{"formula": "amorphous In-Ga-O with In:Ga = 1:2", "case": "Ga atom (bonded to 4 O; 3.85 Å from the defect) at an O vacancy holding one H (charge +1; as H on metal; the missing O was bonded to 3 In and 1 Ga; nearest metals Ga at 1.9 Å, In at 2.1 Å, In at 2.3 Å, In at 2.7 Å and In at 3.6 Å)", "xc": "HSE06 on r²SCAN geometries", "remark": "such values missed their lab check; a learned potential made the glass; the sign means little, as η is near 1", "C_Q (e²qQ/h) of ⁷¹Ga [MHz]": -15.1}
{"formula": "Al-doped, O-deficient anatase TiO2 (2 Al_Ti + 1 V_O in 32 f.u.)", "case": "most stable configuration found, cell and ions fully relaxed, C2/m symmetry, ideal anatase axes (a ≤ b)", "xc": "DFT (PBEsol)", "remark": "not checked against measurements", "lattice parameter a [angstrom]": 3.747, "unit cell parameter b [angstrom]": 3.794, "lattice parameter c [angstrom]": 9.576, "formula unit volume Vfu [Å^3]": 34.03, "greatest deviation of any interaxial angle from 90° [degrees]": 0.2}
{"formula": "one H atom on an unsupported h-BN monolayer with a 21.8° misorientation tilt boundary of five- and seven-membered rings bearing B–B bonds", "case": "the defect, once relaxed, is different on its two sides, one of which is termed upper", "xc": "rev-vdW-DF2 on r²SCAN+rVV10 geometries", "remark": "r2SCAN+rVV10 missed the one such barrier measured; partly strain, at r2SCAN+rVV10's lattice constant", "TS energy for crossing the sheet (free-atom reference) [eV]": 0.05, "transition-state energy for passing through the sheet, relative to ½ H2 [eV]": 2.47, "energy relative to an adatom on the pristine sheet, at the transition state for passing through [eV]": 0.12}
{"formula": "free-standing 2H-MoTe2 monolayer with an adsorbed Fe atom", "xc": "dielectric-dependent range-separated hybrid r²SCAN", "remark": "the defect holds the carrier little better than the perfect sheet does; the same atoms are lower as another defect; a charge is only barely stable; such values missed their lab check", "(0/−1) thermodynamic transition level above the valence band edge [eV]": 1.79, "(0/−1) thermodynamic transition level below the conduction band edge [eV]": 0.11, "(0/-1) charge transition level relative to the vacuum level [eV]": -3.61}
{"formula": "Mo3Si", "sg": "Pm-3n", "case": "neutral Mo vacancy, rich limits set by the pure elements or spontaneous vacancies, ignoring other compounds", "xc": "PBEsol on r²SCAN geometries", "remark": "not checked against measurements", "energy of formation at Mo-rich chemical potentials [eV]": 2.33, "energy of formation at Si-rich chemical potentials [eV]": 1.83}
{"formula": "unsupported (011) nanosheet comprising 6 cationic layers of orthorhombic Pca21-ZrO2", "case": "polar c axis, bare surfaces", "xc": "one-shot HSE06 on r²SCAN+rVV10 orbitals and geometries", "remark": "not checked against measurements; it may have no barrier to the lower form; only metastable; the k-mesh can miss a band edge", "bulk-referenced electron affinity (positive polarization face) [eV]": 1.09, "bulk-based EA of the negatively polarized surface [eV]": 2.16}
{"formula": "(001)-oriented anatase TiO2 after surface hydroxylation (4.7 × 10¹⁴ terminal OH groups/cm²)", "case": "C atom (in C10H31N5Ta; bonded to 3 H and N; one of 10 alike) of reacted Ta(NMe2)5 (turned into C10H31N5Ta (with H from the slab, on O)), coverage = 0.78/nm2", "xc": "r²SCAN on r²SCAN+rVV10 geometries", "remark": "the real surface's full reconstruction is left out; other products may be lower", "Bader charge on C in the ground state [e]": 0.31, "C Bader charge (core-hole state, incl. hole charge) [e]": -0.78, "core-hole-induced increase in the adsorbate's Bader electron count (overestimates CT)": 0.08, "initial-state ΔBE(C 1s) range across like atoms (max − min) [eV]": 0.53}
{"formula": "amorphous mixed oxide of indium, gallium and zinc in the atomic proportions 10:1:1", "case": "In atom (bonded to 4 O; to 5 O without the defect; 3.63 Å from the defect) at an O vacancy (charge +2; the missing O was bonded to 2 In and 1 Zn; nearest metals Zn at 1.7 Å, In at 2.5 Å, In at 2.6 Å, In at 3.4 Å and In at 3.5 Å)", "xc": "r2SCAN meta-GGA", "remark": "not checked against measurements; a learned potential made the glass; without the cell's charged background, about 0.2 eV higher per unit of positive charge; with the core hole its sign may differ", "initial-state indium 1s core-electron binding energy minus its mean value in the film without defects [eV]": 0.39, "initial-state ΔBE(In 1s) vs. the same atom without the defect [eV]": 0.21}